Computed values

Within r2SCAN-D4//ωB97M-V, the gas-phase reaction BiH2(vinyl) → BiH3 + C2H2 (remark: not checked against measurements; a lower saddle may have been missed) is found to have an activation enthalpy at 298 K (one step) of 260.1 kJ/mol.
the reaction CH3C(O)2CHC(CH)O* + O* → CH3C(O)2CHC(C)O* + OH* on the Ru(10-11) surface was studied in optB88-vdW//rev-vdW-DF2 (remark: not checked against measurements), where its reaction energy (each species adsorbed separately) equals 0.13 eV.
An O atom (of a hydroxyl; neighbours Zn at 1.99 Å (which has 4 O), In at 2.13 Å (5 O), Zn at 2.41 Å (5 O); H at 1.000 Å; 1.0 Å from the defect) at interstitial H (charge +1; as a hydroxyl; nearest metals Zn at 2.4 Å, Zn at 2.4 Å, In at 2.6 Å, Zn at 2.8 Å and Zn at 2.9 Å) in amorphous In-Ga-Zn-O (In:Ga:Zn = 3:1:1) (broadened by 1 eV, energy scale aligned to the experimental peak of ZnO) was studied in r2SCAN with half a core hole (remark: not checked against measurements; a learned potential made the glass), where its peak cross-section of the O K-edge absorption (1st of 4 peaks) equals 0.64 Mb, its peak cross-section of the O K-edge absorption (2nd of 4 peaks) equals 1.16 Mb, its peak cross-section of the O K-edge absorption (3rd of 4 peaks) equals 1.25 Mb and its peak cross-section of the O K-edge absorption (4th of 4 peaks) equals 0.51 Mb.
The ligand transfer F* + AlCl(CH3)2 → Cl* + AlF(CH3)2, which hands Cl to a top Zn atom (originally bonded to 5 F) on ZnF2(110) (1.65 nm² cell) was studied in rev-vdW-DF2//r2SCAN+rVV10 (remark: r2SCAN+rVV10 missed its lab check on barriers; a higher saddle may lie on the way; a lower path may exist), where its activation barrier (from the adsorbed state) equals 0.34 eV, its transition-state energy (relative to the separated reactants) equals -1.39 eV and its reverse barrier (from the adsorbed products) equals 0.06 eV.
Within ωB97M-V//ωB97X-D3(BJ), the gas-phase reaction MoOF4 + Si(OH)3(Si(OH)3) → MoO(Si(OH)3)F3 + SiF(OH)3 (second reactant: a molecular model of an oxygen vacancy, which is an Si-Si bond; surface modeled: silica) (remark: not checked against measurements) is found to have a reaction enthalpy at 298 K of -97.5 kJ/mol, a Gibbs energy of reaction at 100 °C and 1 bar of -107.4 kJ/mol, a Gibbs energy of reaction at 200 °C and 1 bar of -110.2 kJ/mol, a Gibbs energy of reaction at 300 °C and 1 bar of -113.1 kJ/mol and a Gibbs energy of reaction at 400 °C and 1 bar of -115.9 kJ/mol.
The reaction O-H* + MoCl5 → O-MoCl4* + HCl at a full inhibitor layer of acetic acid (bound by AcOH + OH* → C2H3O2* + H2O; 5.6 per nm²), less one molecule per cell, on Cu2O(100) with 5.6 bridging OH per nm² (a model of copper's native oxide) (1.43 nm² cell) was studied in optB88-vdW//r2SCAN+rVV10 (remark: not checked against measurements; an unconfirmed saddle), where its transition-state energy (relative to the separated reactants) equals 0.00 eV, its activation barrier (from the adsorbed state) equals 1.08 eV and its shift of the transition-state energy by the inhibitor (inhibited less uninhibited surface, each at its best site) equals 1.73 eV.
Within ωB97M-V/C-PCM//B3LYP-D4, the aqueous Y(OH)2(H2O)-OY(OH)2(H2O) + HF + H3O⁺ reaction (Y–O cleavage, Y2O3 cluster model) (1 M preassembled etchant plus 3 more explicit water molecules, initial binding of the incoming ligand at the metal, not the lowest channel identified) (remark: this method missed its lab check; the metal has fewer neighbors than in many solids, so may react far more easily than its film; the metal may hold too few waters; ωB97M-V's barriers on metals are below measured ones; forms with a further bridge, which can be much lower, were left out) is found to have a Gibbs energy barrier at 25 °C (largest rise from the reactants or any minimum reached first) of 68.0 kJ/mol.
the gas-phase reaction e + GeHBr2 → GeBr2 + H⁺ + 2e was studied in PBE0-D3(BJ)//ωB97X-D3(BJ) (remark: not checked against measurements), where its thermochemical threshold energy at 0 K equals 14.99 eV.
Within CCSD(T)//ωB97X-D3(BJ), the gas-phase ion-pair formation e⁻ + ZnEt(nPr) → ZnEt⁻ + nPr⁺ (rearranged) + e⁻ (remark: not checked against measurements) is found to have a thermochemical threshold energy at 0 K of 9.45 eV.
fcc Ir(110) with 8.0 nm⁻² of O, randomly deposited and then annealed (averaged over 2 configurations, surface cell area 125 Å²) was studied in r2SCAN + Boltzmann transport (remark: this method missed its lab check), where its diffuseness 1 - p of electron scattering (share of drift momentum lost, 0 if specular) equals 0.574, its added resistivity times thickness per surface of a thick film (averaged over current directions) equals 4.01 μΩ cm nm, its added resistivity times thickness per surface of a thick film (current along [1-10]) equals 3.02 μΩ cm nm and its added resistivity times thickness per surface of a thick film (current along [001]) equals 5.00 μΩ cm nm.
Within DD-PBE0 on HSE06 geometries, the Ge–vacancy pair in silicon (Si) (charge -1, spin 3/2, about C3v symmetry, nucleus: Si with 4 Si at 2.36 to 2.37 Å, 2.37 Å from the atom with the most spin, mean of 3 alike) (remark: the ground state is unsure; rough, as it's sensitive to the k-mesh; the isotropic part lacks core polarization) is found to have an isotropic ²⁹Si hyperfine coupling a of -4.54 MHz and an axial ²⁹Si hyperfine coupling b (A∥ = a + 2b) of -1.41 MHz.
Within DFT-PBEsol, Ca-doped wurtzite ZnO with Ca on 25% of cation sites ((0001) film, biaxial strain ε = +1%, one Zn36Ca12O48 quasirandom cell, no domain walls) (remark: the same calculation in r2SCAN+rVV10 missed its lab check) is found to have a piezoelectric constant d33,f of a clamped film (along its normal) of 14.95 pm/V.
Within B3LYP-D4/C-PCM with no outer waters, [MoCl2(OH)3(H2O)]− in water (distorted octahedral, triplet) is found to have a O-H bond length of the most positive H of 0.971 Å, a zero-point energy of 174.1 kJ/mol and a coordination number of Mo of 6.
a Pca2_1 Hf0.5Zr0.5O2 (011) slab in vacuum (8 cation layers) (polar along c, Hf and Zr ordered in alternate layers, after adsorption of 3 NH3 on each face of the 37 Å² cell) was studied in r2SCAN+rVV10 (remark: not checked against measurements; includes the effect of the field from its faces' net charge), where its excess stress per face along the cell's 5.25 Å edge (positive if tensile) equals -1.88 N/m, its excess stress per face perpendicular to the cell's 5.25 Å edge (positive if tensile) equals -1.31 N/m and its magnitude of the shear excess stress per face along the cell's 5.25 Å edge equals 0.01 N/m.
Within r2SCAN+rVV10//rev-vdW-DF2, the reaction chain-C6* → 2 CCC* on Si-terminated IrSi(011) (axes b < a < c) (chain-C6: a chain of bare carbon atoms) (remark: not checked against measurements) is found to have a reaction energy (each species adsorbed separately) of 0.53 eV.
Within DFT (r2SCAN), an interstitial Sb atom in fluorinated silicate glass (SiOF) containing 7% F (charge state -1, EF at midgap, averaged over the lowest-energy site of each cell) (remark: not checked against measurements; the glass is a bond-switching model) is found to have a solution energy (against bulk Sb) of 4.87 eV and a solution energy (against a free Sb atom) of 2.33 eV.
A Zn atom (neighbours O at 1.92, 1.97 and 2.03 Å; nearest metal Ga at 2.87 Å; 3.82 Å from the defect) at an O vacancy holding one H (charge 0; as H on metal; the missing O was bonded to 1 Ga and 3 Zn; nearest metals Ga at 1.6 Å, Zn at 1.8 Å, Zn at 2.2 Å, Zn at 3.7 Å and Zn at 3.8 Å) in low-density a-InGaZnO4 model with ρ = 4.75 g·cm⁻³ was studied in DFT (r2SCAN) (remark: not checked against measurements; a learned potential made the glass; the isotropic part lacks core polarization; this form is never the stable one in HSE06), where its isotropic ⁶⁷Zn hyperfine coupling equals 130 MHz, its principal ⁶⁷Zn hyperfine value (smallest in size) equals 120 MHz, its principal ⁶⁷Zn hyperfine value (middle in size) equals 124 MHz and its principal ⁶⁷Zn hyperfine value (largest in size) equals 145 MHz.
Glide on (001) with slip vector 1/2[110] in cubic aluminum phosphide (AlP) (space group F-43m) (d = 1.37 Å between the atomic planes on either side of the cut) was studied in HSE06 on r2SCAN geometries (remark: not checked against measurements), where its unstable stacking fault energy (relaxed only along the normal) equals 2804 mJ/m².
Within harmonic transition-state theory on rev-vdW-DF2, the reaction Ni(Me-amd)2* → Ni(Me-amd)* + Me-amd* on Al/Ni-terminated NiAl(110) (Me-amd: N,N'-dimethylacetamidinate) (remark: this method missed its lab check on barriers; the saddle has no imaginary mode on a rigid slab) is found to have a log10 of the forward rate constant in s⁻¹ (200 °C) of 8.2, a log10 of the forward rate constant in s⁻¹ (300 °C) of 9.0, a log10 of the forward rate constant in s⁻¹ (400 °C) of 9.5, a log10 of the backward rate constant in s⁻¹ (300 °C, per site at unit coverages) of 8.0 and a log10 of the reaction probability per collision from the gas (300 °C) of 0.0.
An O dopant on an As site complexed with a vacancy on the Ga sublattice in gallium arsenide (GaAs) (spin-1/2 center with charge -1, near-Cs symmetry) was studied in r2SCAN on HSE06 geometries, where its net spin on all the As atoms equals 0.84 electrons, its net spin on all the Ga atoms equals 0.15 electrons and its net spin on all the O atoms equals 0.00 electrons.
A C atom (in CH3S; bonded to 3 H and S) of reacted MeSH (split into CH3S (on Ru) and H (on Ru)) on pristine RuAl(110) (at a coverage of 1.00/nm²) was studied in r2SCAN ΔSCF on r2SCAN+rVV10 geometries (remark: its lab check passed, but had no case like this; other products may be lower), where its core-level C 1s binding energy (from the Fermi level, calibrated to one measured line) equals 284.43 eV.
Within hybrid DFT (HSE06), wurtzite GaN with In on 8.33% of the cation sites (stress-free, one quasi-random Ga44In4N48 cell) (remark: the same calculation in r2SCAN+rVV10 missed its lab check) is found to have an optical permittivity perpendicular to c of 5.20 and an optical permittivity along c of 5.35.
a peroxide O-O bond arising from self-trapping of holes (net charge +2) in amorphous In-Ga-Zn-O with [In]:[Ga]:[Zn] = 1:2:1 (on atoms near (within a few Å of) an O site of the highest valence state, which started with one Ga bond of 1.88 Å and Zn bonds of 1.95, 2.00 and 2.08 Å) was studied in DFT (r2SCAN) (remark: a learned potential made the glass; not checked against measurements, and a related check on crystals missed; one site in one model; the holes would rather be in the valence band), where its transition level below conduction band (+2/0) equals 1.53 eV and its transition level above valence band (+2/0) equals -0.03 eV.
Within B3LYP-D4/C-PCM, the intermediate in the aqueous cleavage of the Si-H bond of Si(SiH3)3-H (a cluster model of silicon) by NH2O⁻ (3 further explicit waters, etchant at 1 mol/L, associative path; at this point: adduct) is found to have a Si-H distance (bond to the leaving group) of 1.502 Å, a Si-O distance (new bond) of 1.915 Å and an angle between the new bond and the bond to the leaving group of 88 degrees.